DFT results

## clean Ge(001)-2×1, reaction Ga (second layer) + Ge (top layer) → Ga (top layer) + Ge (second layer) (direct exchange between the top two layers; the two bonded atoms swap places directly, with no adatom or vacancy to help), 2.56 nm² cell
transition-state theory on RPBE//r²SCAN+rVV10 results
remark: not checked against measurements
log10[k(300 °C)/s⁻¹]: 7.3
log10[k(400 °C)/s⁻¹]: 8.2
log10[k(500 °C)/s⁻¹]: 8.9

## rock-salt AlN doped with 66.7 at.% Ga (cation basis), 0 GPa, Ga32Al16N48 quasirandom supercell, single configuration
HSE06 on r²SCAN+rVV10 geometries results
remark: this method missed its lab check
computed Eg (counting any defect levels): 2.85 eV

## gaseous Rh(Me-amd)(cod), name: (1,5-cyclooctadiene)(N,N'-dimethylacetamidinato)rhodium
ωB97M-V//ωB97X-D3(BJ) results
remark: not checked against measurements
vertical IP: 6.82 eV
adiabatic IE: 6.41 eV

## intermediate in the aqueous oxidation of the Ge-Si bond of GeF3-SiH3 (a cluster model of SiGe) by HO2⁻, 3 further explicit waters, etchant at 1 mol/L, multistep oxidation; at this point: with the bond broken and nothing in its place
ωB97M-V/SMD//B3LYP-D4 results
IAO partial charge of the central Ge: 0.99 e
net atomic charge of the leaving Si from IAO population analysis: 1.02 e

## clean (110) surface of RuAl, surface Ru atom (bonded to 6 Al and 4 Ru, and to Cl and Al of the adsorbate; 0.1 Å above the adsorbate-free surface's top heavy atom) beside reacted AlMeCl2 (split into CH3AlCl (on Ru) and Cl (on Al and Ru)), coverage = 1.00/nm2
r²SCAN ΔSCF on r²SCAN+rVV10 geometries results
remark: its lab check passed, but had no case like this; other products may be lower
EB(Ru 3d5/2) − EB(substrate Ru 3d5/2): 0.14 eV
Ru 3d5/2 initial-state shift vs. the substrate line: 0.20 eV
final-state (screening) contribution to the Ru 3d5/2 binding energy shift from the substrate line: -0.06 eV

## the gas-phase dissociative ionization e⁻ + SiMe3(NCO) → SiMe2(NCO) + CH3⁺ + 2 e⁻
r²SCAN-D4//ωB97X-D3(BJ) results
remark: not checked against measurements
thermodynamic energy threshold E_thr at 0 K: 13.80 eV

## single In atom on free-standing ML 1H-WSe2 with a pair of nearest-neighbour vacant Se columns, as-landed position, N_sheet = 77 with PBC
HSE06+rVV10 on r²SCAN+rVV10 geometries results
highest occupied level relative to vacuum on the atom side: -5.30 eV
LUMO energy referenced to vacuum at the atom-bearing face: -4.40 eV

## gas-phase silyl group transfer between AlCl3 and SiH4 producing Al(SiH3)Cl2 and HCl
PW6B95-D3(BJ)//ωB97X-D3(BJ) results
remark: not checked against measurements
ΔH of reaction at 298 K: 137.2 kJ/mol